optB88-vdW//rev-vdW-DF2 gives SiBr₂(a) → SiBr(a) + Br(a) on the Si-terminated (110) face of Mo₅Si₃ (remark: not checked against measurements) a reaction energy (each species adsorbed separately) of -0.44 eV.

rev-vdW-DF2 gives the reaction Hf(CH3)2Cp2* + H* → Hf(CH3)Cp2* + CH4* on Hf/N-terminated HfN(100) (remark: this method puts whole depositions too far uphill; an adsorbed state has a lower form, perhaps behind a barrier) a reaction energy (each species adsorbed separately) of -0.61 eV.

rev-vdW-DF2 predicts that the reaction AlH2(MeCp)* → AlH2* + (MeCp)* on Al-terminated D023-ZrAl3(110) (remark: this method puts whole depositions too far uphill) has a reaction energy (each species adsorbed separately) of 0.44 eV.

rev-vdW-DF2 on r²SCAN+rVV10 geometries gives the reaction Si-O + HBr → Si-Br + H-O of one molecule with one Si-O bond in HfSiO₄ in the amorphous state (one typical bond, r = 1.6 Å, θ(Si–O–Si) = 131°, nearest neighbors of attacked Si: 4 O, of leaving O: 2 Si) (remark: the same calculation in r2SCAN+rVV10 missed its lab check on reaction energies; a learned potential made the glass; the search is unsure in glasses with a metal; the molecule splits at another bond first; the attacked bond doesn't fully break) a reaction energy (from the free gas and the empty glass, negative if favourable) of 1.50 eV.

optB88-vdW//rev-vdW-DF2 gives the elementary step Si(CH₃)₂(CHCH₂)* → Si(CH₃)(CHCH₂)* + CH₃* over Al/Cu-terminated η2-CuAl(001) with lattice axes ordered b < c < a (remark: not checked against measurements) a reaction energy (each species adsorbed separately) of 0.22 eV.

optB88-vdW//rev-vdW-DF2 gives the cleavage of adsorbed CH₃CH₂OH to adsorbed CH₃CH₂O plus adsorbed H on Mo(110) precovered to 1.1 PhMe per nm² (1.75 nm² of surface per periodic cell) (remark: not checked against measurements) a reaction energy (each species adsorbed separately) of -1.64 eV.

RPBE//rev-vdW-DF2 predicts that CH₂N(CH)CH₂* dissociation into CH₂NCH₂* and CH* on Pt(111) (remark: not checked against measurements) has a reaction energy (each species adsorbed separately) of -0.82 eV.

RPBE//rev-vdW-DF2 gives the reaction TaHCp2* → TaH(Cp)* + (Cp)* on N-terminated ε-TaN(10-11) (remark: this method puts whole depositions too far uphill; an adsorbate's ring lies on the surface, and has nearly left its metal) a reaction energy (each species adsorbed separately) of -0.93 eV.